DFT results

compound; space group; system; method; remark; result; experimental value
TiMoN2; P-3m1; -; DFT-PBEsol; -; "density of states within about 0.2 eV of the Fermi level 0.282 states/eV per atom; shear modulus (Hill average) 230.0 GPa; Young's modulus (Hill average) 561.6 GPa; elastic constant C11 561.5 GPa; elastic constant C12 196.7 GPa; elastic constant C13 183.4 GPa"; -
GaGe2SbTe5; P3m1; -1.5% biaxial strain in the (0001) plane; PBE+rVV10L; -; density of states within about 0.2 eV of the Fermi level 0.370 states/eV per atom; -
tetragonal CNTaTi; No. 123; lattice fixed to that of TiHfCN; DFT-PBEsol; -; "density of states within about 0.2 eV of the Fermi level 0.366 states/eV per atom; mean Fermi velocity 7.597 10⁵ m/s"; -
trigonal hafnium zirconium niobium nitride HfZrNbN₃; No. 156; under biaxial strain of +2.4% in the (0001) plane; LAK; -; density of states within about 0.2 eV of the Fermi level 0.326 states/eV per atom; -
ruthenium(IV) oxide; -; 2D form; DFT-PBEsol; -; density of states within about 0.2 eV of the Fermi level 1.008 states/eV per atom; -
cubic manganese(II) sulfide; No. 225; -; DFT-PBEsol; not the ground state; "density of states within about 0.2 eV of the Fermi level 0.607 states/eV per atom; mean Fermi velocity 5.772 10⁵ m/s; spin polarisation near the Fermi level -19.69 %; largest spin moment on one atom 3.878 μB"; ordered moment 5 μB (α, for Mn, low temperature, neutron diffraction)
Co2Ag; I4/mcm; -; DFT-PBEsol; -; "density of states within about 0.2 eV of the Fermi level 0.976 states/eV per atom; spin polarisation near the Fermi level -66.59 %; largest spin moment on one atom 1.773 μB"; -
trigonal CoCuIn₃ intermetallic; No. 156; -; revPBE; -; density of states within about 0.2 eV of the Fermi level 0.411 states/eV per atom; -
B2 CuSc; -; -; DFT-PBEsol; -; "density of states within about 0.2 eV of the Fermi level 0.663 states/eV per atom; mean Fermi velocity 4.941 10⁵ m/s; melting point 1414 K"; melting point 1399 K (B2)
Ti2SeS; Pmm2; -; DFT-r2SCAN; doubtful; density of states within about 0.2 eV of the Fermi level 0.168 states/eV per atom; -
NiNbO2S2; Pm; at 8 GPa; TPSS; -; density of states within about 0.2 eV of the Fermi level 0.540 states/eV per atom; -
cubic Ag₃Sn intermetallic; No. 221; lattice fixed to that of Pt₃Sn; DFT-PBE; -; "density of states within about 0.2 eV of the Fermi level 0.269 states/eV per atom; mean Fermi velocity 12.21 10⁵ m/s"; -